## Ru single atom on free-standing graphene with a V_C defect whose 3 nearest-neighbour atoms are substituted by N
rev-vdW-DF2 on r²SCAN+rVV10 geometries results
remark: not checked against measurements
penetration barrier through the sheet from the landing site: 2.97 eV

## bare Ru(0001), H2O adsorbed on a full inhibitor layer of butylphosphonic acid (bound by BuPO3H2 → PC4H10O3* + ½ H2; 5.7 per nm²), 1.57 nm² cell
r²SCAN+rVV10 results
remark: includes a rearrangement of the surface
shortest adsorbate–surface O–Ru distance (O of the adsorbate, Ru of the surface): 2.19 angstrom
shortest adsorbate–surface O–H distance (O of the adsorbate, H of the surface): 1.51 angstrom
shortest adsorbate–surface H–O distance (H of the adsorbate, O of the surface): 1.52 angstrom
maximum relative elongation of the molecule's O–H bonds on adsorption: 6 %
adsorbate net charge from Bader analysis: 0.05 e

## the gas-phase reaction Zr(OMe)4 + NH3 → Zr(NH2)(OMe)3 + MeOH
transition-state theory on r²SCAN-D4//PBE0-D3(BJ) results
remark: not checked against measurements; the saddle lies below the separated products; the barrier from the reactants' complex may be much higher
log10 of the reaction frequency per molecule (s⁻¹) in 100 Pa of co-reactant at 200 °C: -0.5
log10 of the reaction frequency per molecule (s⁻¹) in 100 Pa of co-reactant at 300 °C: 0.2
log10 of the reaction frequency per molecule (s⁻¹) in 100 Pa of co-reactant at 400 °C: 0.7

## H-free amorphous silicon oxycarbide (9% C) with one extra La atom, charge +1, mean over cells
r²SCAN results
remark: not checked against measurements; the glass is a bond-switching model; an electronic state is unsure; a lower path may be missing; charge or spin leaves the guest in some cells
migration barrier over 10 Å from the lowest-energy site: 3.30 eV

## clean Ru(0001) vs. amorphous SiO₂ with 4.1 OH/nm², initial uptake of tricarbonyl(2,3-dimethylbutadiene)ruthenium after the inhibitor trimethoxy(propyl)silane (100 Pa; a layer with a one-molecule gap in each cell wherever it stays), precursor at 10 Pa
transition-state theory on optB88-vdW//r²SCAN+rVV10 (no better than guessing on published processes) results
remark: r2SCAN+rVV10 missed its lab check on sticking probabilities; first steps on ideal surfaces, not a film's selectivity; one patch of a glass that a learned potential made; the slab has a lower form; this approach missed its lab check on selectivity; uptake on Ru(0001) is rough
log10 of the ratio of the uptake rate on Ru(0001) to that on SiO₂ at 250 °C: 16.5
log10 of the ratio of the uptake rate on Ru(0001) to that on SiO₂ at 350 °C: 15.0

## clean W(110) surface, reaction HfCl4 → HfCl3* + Cl* at a full inhibitor layer of diethyl disulfide (bound by Et2S2 → 2 C2H5S*; 2.7 per nm²), 1.48 nm² cell
optB88-vdW//r²SCAN+rVV10 results
remark: not checked against measurements; from a constrained structure, not a true saddle; the inhibitors move aside, over an unknown barrier; the top may be a constrained point on the way into the layer
transition-state energy referenced to the reactants at infinite separation: -0.22 eV
ΔE‡ shift of the TS level by the inhibitor (inhibited − uninhibited, best site on each): 2.23 eV

## bilayer of α-In2Se3 (fourfold side down) on α-In2Se3 (fourfold side up) in AcBbA AbBcA stacking, at +1% biaxial strain, sites lettered from the bottom, anions in capitals
optB86b-vdW results
remark: not checked against measurements; a layer's own planes slip at some shifts, so it may keep its form only by symmetry; sensitive to the choice of valence shells
ΔE relative to AcBbA BcCaB stacking: 102.77 meV per unit cell
interlayer gap Δz between the interfacial atomic planes: 3.806 angstrom

## cubic ruthenium tetroxide
RPBE//rev-vdW-DF2 results
remark: not checked against measurements
enthalpy of formation: -0.64 eV/atom
measured: RuO4 (phase not stated): formation enthalpy -239.3 kJ/mol, or -0.496 eV/atom

## Si-N bond scission by aqueous NH₃ in Si(NHSiH₃)₂(OH)-NHSiH₃ (a model cluster for Si3N4), 3 further explicit waters, etchant at 1 mol/L, an alternative to the lowest path found, associative path
PBE0-D3(BJ)/SMD//B3LYP-D4 results
remark: this method missed its lab check; ωB97M-V's Si-N barriers are far below those from measured etch rates
Gibbs energy of activation at 25 °C taken as the largest increase from the reactants or any preceding minimum: 99.3 kJ mol⁻¹

## atomic N on the stepped Mo(321) surface, 1.8 N atoms/nm², most stable site
RPBE on rescaled rev-vdW-DF2 geometries results
remark: the same calculation in rev-vdW-DF2 missed its lab check on pure metals
reaction energy ΔE of NH₃(g) → N(ads) + 3/2 H₂(g) (ΔE < 0 exothermic): -0.32 eV

## diamond cubic silicon, interstitial C atom, charge 0, C2v symmetry, local vibrational mode: the highest of 2
RPBE at r²SCAN's lattice results
harmonic mode frequency ω (64-site supercell, Brillouin zone sampled at one point): 949 1/cm

## parallel bilayer of MgCl2 on H-MoTe2 in AbA AbC stacking, sites lettered from the bottom, anions in capitals, strained to a common lattice
optB86b-vdW results
remark: not checked against measurements; sensitive to the choice of valence shells
E_rel (reference: AbA BcA stacking): 50.91 meV per unit cell
interlayer gap Δz between the interfacial atomic planes: 3.912 angstrom

## H-terminated Si₀.₅Ge₀.₅(100)-(2×1) (one H per dimer atom), reaction Ge-H* + BCl3 → Ge-Cl* + BHCl2, 1.22 nm² cell, gas at 10 Pa
transition-state theory on ωB97M-V//r²SCAN+rVV10 results
remark: r2SCAN+rVV10 missed its lab check on sticking probabilities; one random arrangement of the alloy
log10 of the site-normalised net rate (s⁻¹) at 150 °C, parallel reactions not considered: -3.7
log10 of the site-normalised net rate (s⁻¹) at 250 °C, parallel reactions not considered: -2.9
log10 of the site-normalised net rate (s⁻¹) at 350 °C, parallel reactions not considered: -2.4
log10 of the site-normalised net rate (s⁻¹) at 450 °C, parallel reactions not considered: -2.0

## amorphous In-Zn-O with In:Zn = 1:5, O atom (bonded to 1 In and 2 Zn; 3.93 Å from the defect) at interstitial H (charge +1; as a hydroxyl; nearest metals Zn at 2.4 Å, Zn at 2.5 Å, Zn at 2.5 Å, Zn at 2.6 Å and Zn at 2.7 Å)
LAK on r²SCAN geometries results
remark: such values missed their lab check; a learned potential made the glass; includes a lasting rearrangement of the glass; the sign means little, as η is near 1
C_Q (e²qQ/h) of ¹⁷O: 3.08 MHz

## MFM capacitor at 0 V (ferroelectric: Pca21 HfO₂ (111), both electrodes: Cu (111)), 6 cation planes thick, fcc Cu strained to fit the film, abrupt single-domain model, polarization counted from cubic fluorite
r²SCAN+rVV10 results
remark: not checked against measurements; the electrode is strained by up to 6.2%; an electrode reconstructed
out-of-plane E-field in the film (negative if depolarizing): -1.0 MV/cm

## B-N hydrolysis step in acidic wet etching of SiBN (modeled by the B(OH)₂-NHSiH₃ cluster) with aqueous H₃O⁺, 3 further explicit waters, etchant at 1 mol/L, associative path
ωB97M-V/C-PCM//B3LYP-D4 results
remark: this method missed its lab check; the change with temperature is unreliable
log₁₀(k_TST/s⁻¹) per bond (80 °C, [etchant] = 1 M): 4.1
log₁₀(k_TST/s⁻¹) per bond (160 °C, [etchant] = 1 M): 3.9

## non-crystalline In–Ga–Zn oxide with [In]:[Ga]:[Zn] = 4:2:3, In atom (bonded to 6 O at 2.16 to 2.25 Å), defect-free, quenched sample 6
LAK on r²SCAN geometries results
remark: such values missed their lab check, which had only other elements; a learned potential made the glass
¹¹⁵In NMR quadrupolar coupling parameter C_Q: -140 MHz

## Si-C bond breaking by HF₂⁻ in the water-solvated Si(OSiH₃)₂(OH)-CH₃ cluster model of a low-permittivity organosilicate, 3 further explicit waters, etchant at 1 mol/L, associative path
r²SCAN-D4/SMD//B3LYP-D4 results
remark: this method missed its lab check; the change with temperature is unreliable
log₁₀(k_TST/s⁻¹) per bond (80 °C, [etchant] = 1 M): -10.1

## α-calcium fluoride, substitutional O on the F site neighboring a F monovacancy, charge 0, atom: Ca with 1 O at 2.21 Å and 6 F at 2.31 to 2.42 Å, 2.2 Å from the defect
HSE06 ΔSCF on r²SCAN geometries results
remark: such values missed their lab check, which had only other elements
EB(Ca 2p) − EB(Ca 2p, perfect crystal): -1.07 eV

## L12 Al3Lu(111) with a flat, clean surface, primitive surface cell
LAK + Boltzmann transport results
remark: the same calculation in r2SCAN missed its lab check on pure metals
1 − p, with p the Fuchs specularity parameter (0 for specular reflection): 0.647
surface-scattering contribution to the resistivity–thickness product per surface, thick-film limit: 14.30 μΩ cm nm
drift-momentum loss fraction 1 − p on electron scattering, as calculated before relaxation (specular = 0): 0.669
resistivity size-effect coefficient per surface, Δρ × t, thick-film limit, diffuse limit (p = 0): 22.10 μΩ cm nm

## interstitial O in amorphous In-Ga-O with an In/Ga atomic ratio of 1/5, at a site where it rests at charge 0 as a peroxide ion, with O bonded to Ga at 1.96 Å, Ga at 1.98 Å, and O bonded to In at 2.06 Å, In at 2.26 Å
HSE06 (relaxed in HSE06) results
remark: a learned potential made the glass; not checked against measurements, and a related check on crystals missed; the RPA puts such levels lower in energy; one site in one model
charge-state transition level (0/2-) under the CBM: 1.42 eV

## periclase (magnesium oxide), substitutional C on the O site, neutral, 2 unpaired electrons, 1e20 defects/cm³
r²SCAN + T-matrix and Boltzmann transport results
remark: this method missed its lab check; leaves out scattering by the defect's spin or reorientation; the change in the bonds probably reaches beyond the atoms calculated
average defect scattering rate of 2 THz phonons from the force-constant difference alone: 0.40 ns⁻¹
average defect scattering rate of 3 THz phonons from the force-constant difference alone: 2.2 ns⁻¹
average defect scattering rate of 4 THz phonons from the force-constant difference alone: 8.0 ns⁻¹
average defect scattering rate of 6 THz phonons from the force-constant difference alone: 45 ns⁻¹
average defect scattering rate of 8 THz phonons from the force-constant difference alone: 77 ns⁻¹
average defect scattering rate of 12 THz phonons from the force-constant difference alone: 110 ns⁻¹

## hydroxylated α-cristobalite SiO₂(101) (4.9 single silanols/nm²), reaction O-H* + Ru(EtCp)2 → O-Ru(EtCp)* + EtCpH (Ru(EtCp)2 = bis(ethylcyclopentadienyl)ruthenium) at a full inhibitor layer of (dimethylamino)trimethylsilane (bound by SiMe3(NMe2) + H* → SiC3H9* + C2H7N; 2.5 per nm²), 1.63 nm² cell
HSE06-D3(BJ)//r²SCAN+rVV10 results
remark: not checked against measurements
E(adsorbed products) − E(separated reactants): 2.74 eV
ΔE_rxn (separated reactants → separated products): 2.44 eV

## individual Ru atom on the (110) surface of Ta
r²SCAN+rVV10 results
remark: this method missed its lab check on metal adatoms
adatom binding energy relative to the free atom (negative = bound): -6.925 eV